First-principles data

Q: What does hybrid DFT (HSE06) give for free-standing puckered GeS ML with C at one S site (remark: such sites, shapes and spins missed their lab check)?
A: The total spin moment, charge state 0 is 0.0 Bohr magnetons, the nearest-neighbor C–Ge distance in charge state 0 is 1.79 angstrom, the net atomic charge of C from Bader analysis, charge state 0 is -1.35 e, the total spin moment, charge state -1 is 1 Bohr magnetons, the nearest-neighbor C–Ge distance in charge state -1 is 1.92 angstrom and the net atomic charge of C from Bader analysis, charge state -1 is -1.37 e.

Q: What does LAK + Boltzmann transport give for Al-terminated CsCl-type RuAl(100) roughened by 0.5 monolayer of its own atoms on random lattice sites (mean of 2 samples, 142 Å² surface cell) (remark: the same calculation in r2SCAN missed its lab check on pure metals; a wider cell would probably scatter more)?
A: The diffuse scattering fraction 1 - p (0 for specular scattering) is 0.442 and the resistivity size-effect coefficient per surface, Δρ × t, thick-film limit is 3.63 μΩ cm nm.

Q: What does PBE0-D3(BJ) on r2SCAN+rVV10 geometries give for the reaction Si-O + HF → Si-F + H-O of one molecule with one Si-O bond in amorphous Zn$_2$SiO$_4$ network (at one 1.63 Å bond picked as typical, with the attacked Si bonded to 4 O, and the leaving O to 1 Si and 2 Zn at angles of 122° and 129° to the bond) (remark: not checked against measurements; a learned potential made the glass; other bonds change too; the search is unsure in glasses with a metal; the molecule is no longer intact at the start)?
A: The insertion energy of the intact molecule from the gas phase to a site beside the bond in the empty glass is 1.38 eV.

Task: estimate the rev-vdW-DF2 result for gaseous Ru(C12H21O)(C5Me5) (C12H21O has SMILES C=C(C=C([O-])C(C)(C)C)C(C)(C)C) (from the crystal with space group P212121, 4 formula units per primitive cell).
Answer: net dipole moment 2.71 D, mean Ru-O bond length 2.156 angstrom and mean Ru-C bond length 2.203 angstrom

Task: estimate the PBEsol ΔSCF on r2SCAN+rVV10 geometries result for a C atom (in C3H9Si; bonded to 3 H and Si; one of 3 alike) of reacted SiMe3F (split into C3H9Si (on Si) and F (on Si)) on p(2×2) asymmetric-dimer reconstruction of clean Si(100) (coverage 0.85 per nm²) (remark: not checked against measurements; other products may be lower).
Answer: core-level C 1s binding-energy shift (relative to C bonded to 3 H and Si in gaseous SiMe3F) -1.12 eV

Q: What does LAK on r2SCAN geometries give for an O atom (bonded to 3 In and 1 Ga at 1.94 to 2.27 Å) in amorphous In-Ga-Zn oxide (In:Ga:Zn = 2:1:1) (defect-free, quenched sample 6) (remark: such values missed their lab check; a learned potential made the glass)?
A: The oxygen-17 quadrupolar coupling C_Q is -2.27 MHz.

Q: What does RPBE//r2SCAN+rVV10 give for the etch step *RuO + *Cl → RuOCl(g) (the Ru is an adatom, and takes Cl from the terrace) on Ru(0001) with 6.0 Cl per nm² on its terrace (1.01 nm² cell) (remark: not checked against measurements; a structure isn't fully relaxed; other bonds change too; the open-shell product is less sure; the product is barely a minimum)?
A: The overall barrier including desorption (largest rise from any state to a later one) is 2.89 eV.

Task: estimate the RPBE on rescaled r2SCAN geometries result for a freestanding 1.07-nm-thick (100)-oriented thin film of Cu (Fm$\bar{3}$m) (6 atomic layers, with 7.8 O atoms/nm² adsorbed in an ordered layer on the top face, 300 K, current along [001]) (remark: not checked against measurements).
Answer: ballistic conductance divided by width (G$_b$/W) 10.6 G₀/nm, ballistic Landauer conductance per cross-sectional area G/A 0.746 ×10¹⁵ S/m², ballistic conductance per area normalized to the bulk value 0.710, conductivity normalised by its bulk value at the same constant τ 0.579 and fraction of the adsorbate-free film's ballistic conductance along the same lattice direction 0.759

Q: What does r2SCAN with semicore states give for an O atom (bonded to 2 In and 2 Zn at 1.97 to 2.15 Å) in amorphous indium gallium zinc oxide with an atomic ratio of In:Ga:Zn = 2:1:2 (defect-free, quenched sample 3) (remark: such values missed their lab check; a learned potential made the glass)?
A: The oxygen-17 quadrupolar coupling C_Q is -1.63 MHz.

Q: What does LAK + Boltzmann transport with a constant mean free path give for Ni$_{13}$In$_9$ (C2/m) (r2SCAN structure, axes b < c < a) (remark: not checked against measurements)?
A: The orbital contribution to the transverse MR ratio (3-axis avg., B·λ = 100 T·nm) is 3.7 %, the orbital contribution to the transverse MR ratio (3-axis avg., B·λ = 1000 T·nm) is 74 %, the longitudinal orbital magnetoresistance Δρ/ρ at Bℓ = 100 T nm, averaged over three axes is 2.0 % and the longitudinal orbital magnetoresistance Δρ/ρ at Bℓ = 1000 T nm, averaged over three axes is 30 %.

Q: What does ωB97M-V/C-PCM//B3LYP-D4 give for the cleavage of the Si–O bond by HF in water for the Si(OSiH$_3$)F$_2$-OSiH$_3$ cluster model of SiO$_2$ (1 further explicit water, etchant at 1 mol/L, associative path) (remark: this method missed its lab check; the change with temperature is unreliable)?
A: The base-10 logarithm of the per-bond Eyring rate in s⁻¹ at 80 °C and an etchant concentration of 1 mol L⁻¹ is 2.0.

Task: estimate the HSE06 on r2SCAN geometries result for an O atom (bonded to 3 In and 1 Ga; 3.12 Å from the defect) at an O vacancy holding one H (charge -1; as H on metal; the missing O was bonded to 2 In and 1 Ga; nearest metals Ga at 2.0 Å, In at 2.7 Å, In at 3.0 Å, In at 3.1 Å and In at 3.4 Å) in amorphous indium gallium zinc oxide with an atomic ratio of In:Ga:Zn = 10:1:1 (remark: such values missed their lab check; a learned potential made the glass; it may ionize in a larger cell; metals trap two of the electrons, and in HSE06 such forms are almost never as stable as charge +1; includes a lasting rearrangement of the glass).
Answer: oxygen-17 quadrupolar coupling C_Q 3.81 MHz

Q: What does transition-state theory on r2SCAN+rVV10 give for the reaction Si-O + H2O → Si-OH + H-O of one molecule with one Si-O bond in carbon-doped oxide (SiCOH) with one CH3 per Si (amorphous Si$_{22}$C$_{22}$O$_{33}$H$_{66}$ model) (at one 1.62 Å bond picked as typical, with the attacked Si bonded to 3 O and 1 C, and the leaving O to 2 Si at an angle of 168° to the bond) (remark: not checked against measurements; the glass is a bond-switching model; may be several orders of magnitude too high; no tunnelling or back reaction)?
A: The base-10 logarithm of the unimolecular rate constant in s⁻¹ for reaction of the pre-reactive complex at 25 °C is -11.2 and the base-10 logarithm of the per-bond reaction rate in s⁻¹ under equilibrium with the gas phase (p = 1 bar, T = 25 °C) is -15.1.

Task: estimate the PBE0-D3(BJ)//ωB97X-D3(BJ) result for the gas-phase dissociative ionization e⁻ + SiCl3(NHMe) → SiCl2(NHMe) + Cl⁺ + 2 e⁻ (remark: not checked against measurements).
Answer: thermochemical reaction threshold ΔE(0 K) 17.61 eV

Q: What does DFT-PBEsol give for Zr-doped rutile TiO$_2$ (1 Zr replacing Ti in 8 formula units) ((110) film clamped to the lattice of IrO2, space group Cm, the ideal rutile cell's axes a ≤ b) (remark: not checked against measurements; for one orientation of the dopants; its symmetry isn't settled; undoped rutile TiO2 comes out much too soft; includes local shifts around the defects)?
A: The mean polar off-centring of titanium along the a axis is 0.001 angstrom, the mean polar off-centring of titanium along the b axis is 0.001 angstrom and the avg. Ti polar shift ∥ c is 0.163 angstrom.

Q: What does scalar-relativistic r2SCAN give for a two-atom system of uncharged Au and Pb in free space (lowest electronic state found)?
A: The E(HOMO) at a distance of 1.6 Å is -4.44 eV, the E(HOMO) at a distance of 1.8 Å is -4.15 eV, the E(HOMO) at a distance of 2 Å is -4.04 eV, the E(HOMO) at a distance of 2.2 Å is -4.04 eV and the E(HOMO) at a distance of 2.4 Å is -4.10 eV.

Task: estimate the r2SCAN+rVV10 result for w-GaN ((0001) film at 0% biaxial strain).
Answer: cell volume normalized per cation site 22.61 Å³, c/a ratio 1.629, ū (cell-averaged internal parameter) 0.3767 and average in-plane stress (positive = tensile, negative = compressive) 0.0 GPa

Task: estimate the r2SCAN+rVV10 result for a single Ir atom adsorbed on the W(110) surface at a biaxial tensile strain of 1.5%.
Answer: minimum adatom–W distance in the ground-state adsorption geometry 2.44 angstrom, height above the topmost atom of the clean surface at the most stable adsorption site 1.78 angstrom, Bader charge at the preferred adsorption site -0.91 e and size of the adatom's Hirshfeld spin moment at its lowest-energy binding site 0.00 Bohr magnetons

Task: estimate the hybrid DFT (HSE06) result for Mo-substitutional Pd in freestanding ML 2H-MoTe$_2$ (remark: the defect holds the carrier little better than the perfect sheet does; such values missed their lab check).
Answer: trap level E$_t$ − E$_v$ (1-/2-) 1.73 eV, trap depth E$_c$ − E$_t$ (1-/2-) -0.16 eV and charge-state transition energy E(-1/-2) on the absolute vacuum scale -3.49 eV

Q: What does DFT (r2SCAN) give for an O atom (bonded to 3 In and 1 Zn; 2.70 Å from the defect) at an O vacancy holding two H (charge +2; as one H on metal and a hydroxyl; the missing O was bonded to 3 In and 1 Zn; nearest metals Zn at 1.9 Å, In at 2.2 Å, In at 2.2 Å, In at 2.7 Å and Zn at 3.3 Å) in amorphous In-Zn-O with In:Zn = 1:1 (remark: not checked against measurements; a learned potential made the glass; the structure isn't a minimum in HSE06; without the cell's charged background, about 0.2 eV higher per unit of positive charge; with the core hole its sign may differ)?
A: The initial-state ΔBE(O 1s) vs. the O mean in the defect-free film is 0.78 eV and the initial-state ΔBE(O 1s) vs. the same atom without the defect is 0.29 eV.

Q: What does LC-ωPBE give for a threefold-coordinated C atom with one dangling bond and three Si neighbours, near the interface between SiO$_2$ and the polar (0001) and (000-1) faces of 4H-SiC (model no. 3) (0.8 Å into the 4H-SiC from interface 2, the C face, (000-1), of 4H-SiC against SiO2, total charge 0, reaction: C• + H2 → C-H + H) (remark: one path at one site in one model; the same calculation in HSE06 missed its lab check)?
A: The E$_{TS}$ − E$_{IS}$ is 0.67 eV, the reverse barrier is 0.70 eV and the reaction energy, ΔE is -0.04 eV.

Q: What does PBEsol on r2SCAN geometries give for the model's only O atom bonded to three Al and one W in the amorphous Al2O3 in a stack of W/a-Al$_2$O$_3$/W junction with (110)-oriented electrodes (remark: atoms' shifts narrowly missed their lab check; one small model of the interface; the stack has a lower, rebuilt form; the shift's zero is unsure by a few tenths of an eV)?
A: The initial-state O 1s binding-energy shift (relative to the mean line 3 to 5.5 Å from the metal in the amorphous Al2O3) is -0.33 eV.

Task: estimate the LAK on r2SCAN geometries result for a Ga atom (bonded to 4 O at 1.83 to 1.92 Å) (the lower in coupling of 2 such) in amorphous indium gallium zinc oxide with an atomic ratio of In:Ga:Zn = 1:3:6 (defect-free, quenched sample 1) (remark: such values missed their lab check; a learned potential made the glass).
Answer: NQCC C_Q for Ga-71 13.0 MHz

Task: estimate the r2SCAN + transition-state theory with r2SCAN vibrations result for Ni$_5$Al$_3$ (Cmmm) (stoichiometric crystal, with the a axis shorter than b) (remark: this method missed its lab check on diffusion in compounds; a lower path may exist).
Answer: activation energy for net-transport (not tracer) diffusion of Ni along the a axis at 300 °C 2.51 eV, log₁₀(D$_a$ / cm² s⁻¹) for net Ni transport at 100 °C (non-tracer) -35.5, log₁₀(D$_a$ / cm² s⁻¹) for net Ni transport at 300 °C (non-tracer) -23.7, log₁₀(D$_a$ / cm² s⁻¹) for net Ni transport at 400 °C (non-tracer) -20.4, Arrhenius prefactor of the a-axis net-transport (non-tracer) diffusivity of Ni 0.02 cm²/s and activation volume for net-transport (non-tracer) diffusion of Ni along the a axis 0.77 atomic volumes